Simulation summary

Q: What does HSE06+SOC give for electrons in the conduction band of Ba2InSbSe5 [Cmc21, No. 36]?
A: The Seebeck coefficient S at T = 600 K and doping concentration 1e+18 cm⁻³ is -540 uV/K, the Seebeck coefficient S at T = 600 K and doping concentration 1e+19 cm⁻³ is -349 uV/K, the Seebeck coefficient S at T = 600 K and doping concentration 1e+20 cm⁻³ is -183 uV/K and the Seebeck coefficient S at T = 600 K and doping concentration 1e+21 cm⁻³ is -44 uV/K.